According to PBEsol, Zn5S2Se2Te [Imm2, no. 44] has a G_VRH of 29.37 GPa, an isotropic Young's modulus in the Voigt–Reuss–Hill (VRH) scheme of 76.76 GPa, a Hill-averaged Poisson ratio of 0.307, a polycrystalline longitudinal sound velocity of 4.549 km/s and a S-wave velocity of the polycrystalline material of 2.402 km/s. At the rVV10 level, Ga2Cd2S5 [P-3m1, no. 164] shows a G_VRH of 20.63 GPa, an isotropic Young's modulus in the Voigt–Reuss–Hill (VRH) scheme of 53.88 GPa, an elastic stiffness constant C11 of 92.68 GPa, an elastic stiffness constant C12 of 41.74 GPa, an elastic stiffness constant C13 of 23.42 GPa and an elastic stiffness constant C33 of 65.34 GPa. At the PET-MAD-S 1.6 (machine-learned potential) level, WSrMg2O6 [C2/m, no. 12] shows a G_VRH of 56.48 GPa, an isotropic Young's modulus in the Voigt–Reuss–Hill (VRH) scheme of 148.2 GPa, a Hill-averaged Poisson ratio of 0.312, a polycrystalline longitudinal sound velocity of 6.300 km/s, a S-wave velocity of the polycrystalline material of 3.290 km/s and a θD^el of 463.2 K. According to MACE-MPA-0 (machine-learned potential), MgHfPtZn [F-43m] has a G_VRH of 53.25 GPa, an isotropic Young's modulus in the Voigt–Reuss–Hill (VRH) scheme of 139.7 GPa, an elastic stiffness constant C11 of 166.9 GPa, an elastic stiffness constant C12 of 102.1 GPa, an elastic stiffness constant C44 of 74.28 GPa and a Hill-averaged Poisson ratio of 0.312. According to PET-OMat-S (machine-learned potential), Ti2Cu2Si2AsP [P4mm] has a G_VRH of 68.85 GPa, an isotropic Young's modulus in the Voigt–Reuss–Hill (VRH) scheme of 174.2 GPa, an elastic stiffness constant C11 of 218.2 GPa, an elastic stiffness constant C12 of 102.5 GPa, an elastic stiffness constant C13 of 78.38 GPa and an elastic stiffness constant C33 of 170.6 GPa. At the MACE-MPA-0+D3(BJ) (machine-learned potential) level, NaGaSTe [Cc] (remark: doubtful: it relaxed to a cell whose proportions differ from the given one's by over 8%) shows a G_VRH of 12.58 GPa, an isotropic Young's modulus in the Voigt–Reuss–Hill (VRH) scheme of 32.93 GPa, a Hill-averaged Poisson ratio of 0.309, a polycrystalline longitudinal sound velocity of 3.380 km/s, a S-wave velocity of the polycrystalline material of 1.777 km/s and a θD^el of 198.9 K. According to r2SCAN, ScRh3C [Pm-3m] has a G_VRH of 93.30 GPa, an isotropic Young's modulus in the Voigt–Reuss–Hill (VRH) scheme of 246.7 GPa, an elastic stiffness constant C11 of 374.2 GPa, an elastic stiffness constant C12 of 159.4 GPa, an elastic stiffness constant C44 of 84.92 GPa and a Hill-averaged Poisson ratio of 0.322. According to SOGGA, AlGa4InSb6 [P3m1, no. 156] has a G_VRH of 26.96 GPa, an isotropic Young's modulus in the Voigt–Reuss–Hill (VRH) scheme of 68.84 GPa, an elastic stiffness constant C11 of 90.96 GPa, an elastic stiffness constant C12 of 33.89 GPa, an elastic stiffness constant C13 of 28.71 GPa and an elastic stiffness constant C33 of 97.68 GPa. According to PET-OMat-S (machine-learned potential), CaBa2Se3 [P-3m1, no. 164] has a G_VRH of 22.82 GPa, an isotropic Young's modulus in the Voigt–Reuss–Hill (VRH) scheme of 57.24 GPa, an elastic stiffness constant C11 of 65.33 GPa, an elastic stiffness constant C12 of 22.50 GPa, an elastic stiffness constant C13 of 27.18 GPa and an elastic stiffness constant C33 of 64.91 GPa. According to PET-OMAD-S (machine-learned potential), Al3InAsSb3 [R3m, no. 160] has a G_VRH of 24.49 GPa, an isotropic Young's modulus in the Voigt–Reuss–Hill (VRH) scheme of 63.24 GPa, an elastic stiffness constant C11 of 85.65 GPa, an elastic stiffness constant C12 of 33.21 GPa, an elastic stiffness constant C13 of 29.35 GPa and an elastic stiffness constant C33 of 100.3 GPa. According to PET-OMAD-S (machine-learned potential), K2PtCl4 [P4/mmm] has a G_VRH of 8.69 GPa, an isotropic Young's modulus in the Voigt–Reuss–Hill (VRH) scheme of 21.51 GPa, an elastic stiffness constant C11 of 29.95 GPa, an elastic stiffness constant C12 of 5.67 GPa, an elastic stiffness constant C13 of 6.68 GPa and an elastic stiffness constant C33 of 24.89 GPa. According to EAM (force field), Mg2NiCu3 [R-3m] has a G_VRH of 38.73 GPa, an isotropic Young's modulus in the Voigt–Reuss–Hill (VRH) scheme of 104.2 GPa, an elastic stiffness constant C11 of 163.2 GPa, an elastic stiffness constant C12 of 84.72 GPa, an elastic stiffness constant C13 of 84.18 GPa and an elastic stiffness constant C33 of 182.9 GPa. According to MACE-MPA-0+D3(BJ) (machine-learned potential), Zn6SeTe5 [R3, no. 146] has a G_VRH of 20.27 GPa, an isotropic Young's modulus in the Voigt–Reuss–Hill (VRH) scheme of 53.85 GPa, an elastic stiffness constant C11 of 80.51 GPa, an elastic stiffness constant C12 of 42.74 GPa, an elastic stiffness constant C13 of 30.68 GPa and an elastic stiffness constant C33 of 101.8 GPa. According to PET-OMat-S (machine-learned potential), Mo2SiGe [Cmmm, no. 65] has a G_VRH of 52.68 GPa, an isotropic Young's modulus in the Voigt–Reuss–Hill (VRH) scheme of 143.3 GPa, a Hill-averaged Poisson ratio of 0.360, a polycrystalline longitudinal sound velocity of 5.490 km/s, a S-wave velocity of the polycrystalline material of 2.567 km/s and a θD^el of 347.4 K. According to SevenNet-l3i5 (machine-learned potential), RbNa2As [Fm-3m] has a G_VRH of 6.83 GPa, an isotropic Young's modulus in the Voigt–Reuss–Hill (VRH) scheme of 18.59 GPa, an elastic stiffness constant C11 of 35.03 GPa, an elastic stiffness constant C12 of 15.90 GPa, an elastic stiffness constant C44 of 5.44 GPa and a Hill-averaged Poisson ratio of 0.361. At the MACE-MPA-0 (machine-learned potential) level, Cu2RhTi [P4/nmm, no. 129] shows a G_VRH of 36.29 GPa, an isotropic Young's modulus in the Voigt–Reuss–Hill (VRH) scheme of 100.8 GPa, an elastic stiffness constant C11 of 178.1 GPa, an elastic stiffness constant C12 of 172.5 GPa, an elastic stiffness constant C13 of 101.0 GPa and an elastic stiffness constant C33 of 259.4 GPa.